Crystal  Symmetry  Functional  Result
monoclinic Pd2SbTe2  C2/m, #12  r²SCAN  principal EFG component Vzz at the Pd site -4.00 ×10²¹ V/m²; asymmetry parameter η of the Pd EFG tensor 0.46; unsigned quadrupole coupling constant (QCC) of Pd 63.9 MHz; highest nuclear quadrupole resonance frequency of palladium 18.4 MHz; principal EFG component Vzz at the Sb site -21.7 ×10²¹ V/m²; asymmetry parameter η of the Sb EFG tensor 0.76
L12 PaIr3  -  r²SCAN  principal EFG component Vzz at the Pa site 0.00 ×10²¹ V/m²